According to r2SCAN meta-GGA, a substitutional Au dopant adjacent to a substitutional C dopant in c-elemental silicon (charge 0, Cs but nearly C3v symmetry, local vibrational mode: the highest of 2) has a wave number within the harmonic approximation of 665 1/cm, a vibrational wavenumber in the harmonic approximation using a cell with 64 sites and a single k point of 670 1/cm, a harmonic wavenumber ν̃ with the defect's carbon-12 atom replaced by carbon-13 of 644 1/cm and a harmonic vibrational frequency with silicon-30 substituted for silicon-28 at a site 1.94 Å from the defect's carbon atom of 662 1/cm.
According to PBEsol at r2SCAN's lattice, Ti on the Si site adjacent to a C interstitial in 4H-carborundum (4H polytype, charge +2, Cs symmetry, local vibrational mode: the highest of 2, mainly a stretch of C-C) has a wave number within the harmonic approximation of 1637 1/cm.
At the rev-vdW-DF2 level, the band of the O-H stretch of weakly hydrogen-bonded OH bonded to Si (2 modes per cell) at the reacting site after the step O-H* + Si(nPr)(OMe)3 → O-Si(nPr)(OMe)2* + MeOH on α-cristobalite SiO$_2$(101) with a single-silanol density of 4.9 nm⁻² (A$_{cell}$ = 1.6 nm²) (remark: such values missed their lab check in r2SCAN+rVV10; the product may have lower forms) shows an intensity-weighted band centre (harmonic) of 3577 1/cm.
According to r2SCAN+rVV10, a loss peak (mostly the Ge-H stretch of GeH bonded to three Ge) in the infrared difference spectrum (after less before, reacting groups only, field normal to the surface, 20 cm-1 line width) of the step Si2H6(g) → Si2H5* + H* (at two bonded surface atoms (bare Ge and bare Ge)) on otherwise hydrogen-terminated Ge(110) surface (A$_{cell}$ = 1.4 nm²) (remark: the product may have lower forms) has a wave number (harmonic) of 2021 1/cm.
At the r2SCAN+rVV10 level, the band of the Mo-F stretch of F bonded to Mo (2 modes per cell) at the reacting site after the step N-MoF5* + N2H4 → N-MoF4(NHNH2)* + HF (earlier: MoF6 binds at N-H and loses F as HF; one surface proton had also moved) on β-Si$_3$N$_4$(0001) with surface densities of 6.0 nm⁻² for NH$_2$ and 6.0 nm⁻² for NH (A$_{cell}$ = 1.5 nm²) (remark: such values missed their lab check in r2SCAN+rVV10; the product may have lower forms; less sure, as it couples to atoms that were held) shows an intensity-weighted band centre (harmonic) of 547 1/cm and a harmonic frequency of the deuterated isotopologue (D replacing H) of 536 1/cm.
According to r2SCAN+rVV10, the band of the O-H stretch of hydrogen-bonded OH bonded to two Hf (2 modes per cell) at the reacting site before the step O-H* + MoO2Cl2 → O-MoO2Cl* + HCl on hydroxylated m-HfO$_2$(-111) with 2.3 terminal and 2.3 bridging OH groups per nm² (A$_{cell}$ = 1.3 nm²) (remark: such values missed their lab check in r2SCAN+rVV10) has an intensity-weighted band centre (harmonic) of 3110 1/cm and a harmonic frequency of the deuterated isotopologue (D replacing H) of 2269 1/cm.
At the rev-vdW-DF2 level, the band of the rock of CH3 bonded to C (mixed with the rock of CH3 bonded to N; the highest in wavenumber of 3 such; 3 modes per cell) at the reacting site after the step N-H* + Hf(NEtMe)4 → N-Hf(NEtMe)3* + HNEtMe on (10-10) surface of AlN with one NH$_2$ group bonded to each outermost aluminum and one hydrogen atom to each outermost nitrogen (A$_{cell}$ = 0.9 nm²) (remark: the product may have lower forms) shows an intensity-weighted band centre (harmonic) of 1053 1/cm.
According to r2SCAN+rVV10, the band of the O-H stretch of OH bonded to two Al (one mode per cell) at the reacting site before the step O-H* + O-MoF5* → (O)2MoF4* + HF (earlier: MoF6 binds at O-H and loses F as HF) on hydroxylated (0001) surface of α-Al$_2$O$_3$ at a bridging OH coverage of 15.3 nm⁻² (A$_{cell}$ = 1.4 nm²) (remark: such values missed their lab check in r2SCAN+rVV10) has a wave number (harmonic) of 3858 1/cm, an anharmonic frequency (Morse estimate) of 3671 1/cm and a harmonic frequency of the deuterated isotopologue (D replacing H) of 2809 1/cm.
According to ωB97X-D3(BJ), gaseous InCl2Br⁺ (doublet, cation of: bromodichloroindium) has a harmonic frequency 1 of 6 (lowest to highest) of 54 1/cm, a harmonic frequency 2 of 6 (lowest to highest) of 81 1/cm, a harmonic frequency 3 of 6 (lowest to highest) of 143 1/cm, a harmonic frequency 4 of 6 (lowest to highest) of 187 1/cm, a harmonic frequency 5 of 6 (lowest to highest) of 357 1/cm and a harmonic frequency 6 of 6 (lowest to highest) of 472 1/cm.
At the PBEsol at r2SCAN's lattice level, N on O's site next to W on In's site in InGaZnO4 (P2/m) (Ga and Zn ordered in rows, charge +2, Cs symmetry, local vibrational mode: the only one, mainly a stretch of W-N) (remark: its lab check passed, but had no case like this) shows a wave number within the harmonic approximation of 887 1/cm.
According to r2SCAN meta-GGA, a N interstitial in hexagonal gallium mononitride (charge 0, Cs symmetry, local vibrational mode: the 4th highest of 4, in a phonon gap) (remark: its lab check passed, but had no case like this) has a wave number within the harmonic approximation of 358 1/cm and a ν̃_harm (¹⁴N → ¹⁵N at the defect's N) of 355 1/cm.
According to HSE06 at r2SCAN's lattice, H in an interstitial position in rock-salt magnesium monoxide (charge +1, C3v symmetry, local vibrational mode: the 2nd highest of 2, a bend or wag of H across its bond to O, 2-fold degenerate) has a wave number within the harmonic approximation of 1127 1/cm.